First-principles data

formula; symmetry; functional; result
NpPO4; P2_1/c; r2SCAN+U; "average Bader charge of Np 2.32 e; average Bader charge of P 3.87 e; average Bader charge of O -1.55 e"
V2AlSb3; P-4m2; r2SCAN; "average Bader charge of V 0.74 e; average Bader charge of Al 1.14 e; average Bader charge of Sb -0.87 e"
Ca2NiRh4B4; Fmmm; r2SCAN; "average Bader charge of Ca 1.41 e; average Bader charge of Ni -0.18 e; average Bader charge of Rh -0.49 e; average Bader charge of B -0.16 e"
BaCa2Pt7B2; R-3m; r2SCAN; "average Bader charge of Ba 1.26 e; average Bader charge of Ca 1.43 e; average Bader charge of Pt -0.67 e; average Bader charge of B 0.28 e"
La3Cu3Au; Imm2; r2SCAN; "average Bader charge of La 1.26 e; average Bader charge of Cu -0.85 e; average Bader charge of Au -1.24 e"
Ca6Au5; Immm; r2SCAN; "average Bader charge of Ca 1.36 e; average Bader charge of Au -1.63 e"
Cs3NaHg2H8; P-3m1; r2SCAN; "average Bader charge of Cs 0.80 e; average Bader charge of Na 0.84 e; average Bader charge of Hg 0.12 e; average Bader charge of H -0.43 e"
Gd2RuPt; P4/mmm; r2SCAN; "average Bader charge of Gd 1.45 e; average Bader charge of Ru -1.40 e; average Bader charge of Pt -1.50 e"
half-Heusler HfNiSn; F-43m; r2SCAN; "average Bader charge of Hf 1.60 e; average Bader charge of Ni -1.21 e; average Bader charge of Sn -0.39 e"
La4NSe2S; P2/m; r2SCAN+rVV10; "average Bader charge of La 1.57 e; average Bader charge of N -1.89 e; average Bader charge of Se -1.41 e; average Bader charge of S -1.56 e"
Tl6MgBr8; Fm-3m; r2SCAN+rVV10; "average Bader charge of Tl 0.68 e; average Bader charge of Mg 1.72 e; average Bader charge of Br -0.72 e"
Mn2Pd3Pt3; Pmmm; r2SCAN; "average Bader charge of Mn 1.06 e; average Bader charge of Pd -0.18 e; average Bader charge of Pt -0.52 e"
Cs4HCl2F; P2/m; r2SCAN+rVV10; "average Bader charge of Cs 0.84 e; average Bader charge of H -0.76 e; average Bader charge of Cl -0.85 e; average Bader charge of F -0.89 e"
HfMnAs; Pnma; r2SCAN; "average Bader charge of Hf 1.43 e; average Bader charge of Mn 0.19 e; average Bader charge of As -1.62 e"
Hf2CrNi9; P4/mmm; r2SCAN; "average Bader charge of Hf 1.59 e; average Bader charge of Cr 0.85 e; average Bader charge of Ni -0.45 e"
Ag7Ga3; C2/m; r2SCAN; "average Bader charge of Ag -0.10 e; average Bader charge of Ga 0.24 e"
Rb3BaCe2S6; C2/m; r2SCAN+rVV10; "average Bader charge of Rb 0.80 e; average Bader charge of Ba 1.46 e; average Bader charge of Ce 1.96 e; average Bader charge of S -1.30 e"
LaRhPtIn2; P4/nmm; r2SCAN; "average Bader charge of La 1.66 e; average Bader charge of Rh -0.89 e; average Bader charge of Pt -1.51 e; average Bader charge of In 0.37 e"
NaMgGa(SO4)3; R3c; r2SCAN; "average Bader charge of Na 0.91 e; average Bader charge of Mg 1.80 e; average Bader charge of Ga 2.17 e; average Bader charge of S 4.16 e; average Bader charge of O -1.45 e"
Tl3Bi3ZrTe8; R-3m; r2SCAN+rVV10; "average Bader charge of Tl 0.47 e; average Bader charge of Bi 0.84 e; average Bader charge of Zr 1.84 e; average Bader charge of Te -0.72 e"
Y2Pd9Cu; P4/mmm; r2SCAN; "average Bader charge of Y 1.74 e; average Bader charge of Pd -0.42 e; average Bader charge of Cu 0.30 e"
CoH2Br2; C2/m; r2SCAN+U+rVV10; "average Bader charge of Co 1.14 e; average Bader charge of H 0.00 e; average Bader charge of Br -0.56 e"
La8PTe4S3; R-3m; r2SCAN+rVV10; "average Bader charge of La 1.53 e; average Bader charge of P -1.97 e; average Bader charge of Te -1.35 e; average Bader charge of S -1.62 e"
KCaAsCl6; P312; r2SCAN+rVV10; "average Bader charge of K 0.87 e; average Bader charge of Ca 1.59 e; average Bader charge of As 1.38 e; average Bader charge of Cl -0.64 e"
Y5Se7; C2/m; r2SCAN+rVV10; "average Bader charge of Y 1.92 e; average Bader charge of Se -1.37 e"
AgNO2; C2; r2SCAN+rVV10; "average Bader charge of Ag 0.71 e; average Bader charge of N 0.48 e; average Bader charge of O -0.59 e"
BaTa(PO4)2; C2/m; r2SCAN; "average Bader charge of Ba 1.72 e; average Bader charge of Ta 2.72 e; average Bader charge of P 3.89 e; average Bader charge of O -1.53 e"
Ce(IO3)4; P4_2/n; r2SCAN+rVV10; "average Bader charge of Ce 2.54 e; average Bader charge of I 2.71 e; average Bader charge of O -1.11 e"
CaC2-type BaC2; -; r2SCAN; "average Bader charge of Ba 1.57 e; average Bader charge of C -0.78 e"
Sc2MnFe5B2; P4/mbm; r2SCAN; "average Bader charge of Sc 1.50 e; average Bader charge of Mn 0.05 e; average Bader charge of Fe -0.23 e; average Bader charge of B -0.96 e"
Sr6IrBi2; P-62m; r2SCAN+rVV10; "average Bader charge of Sr 1.22 e; average Bader charge of Ir -3.14 e; average Bader charge of Bi -2.10 e"
ScIn2Se4; R-3m; r2SCAN+rVV10; "average Bader charge of Sc 1.73 e; average Bader charge of In 1.03 e; average Bader charge of Se -0.95 e"